* Li2FeP2S6 (P312), +1% biaxial strain in the (0001) plane: GGA-PBE maximum site-projected spin moment 3.404 μB